SrZn2As2 [P-3m1] by GW (G0W0@r²SCAN) -> calculated Eg 1.2 eV
SbI2Cl [Imm2] by r²SCAN+rVV10 -> calculated Eg 1.9 eV
ZnPtPdFe [I4̄m2, tetragonal] by HSE06 -> calculated Eg 0.0 eV
pyrite-type NiS2 [Pa-3] by HSE06 -> calculated Eg 2.2 eV [lab value: band gap = 0.27 eV (vaesite, 300 K, approximate value)]